Simulation summary

DFT-PBEsol predicts that RhGeO₄ (#65) (uniaxial ε_[010] = +2%, ε⊥ = 0) has a density of states within about 0.2 eV of the Fermi level of 0.507 states/eV per atom, an energy relative to the unstrained cell of 6.564 meV/atom and a uniaxial stress, positive in tension of 10.06 GPa.

r2SCAN+rVV10 predicts that B20 PtAl (#198) has a density of states within about 0.2 eV of the Fermi level of 0.193 states/eV per atom.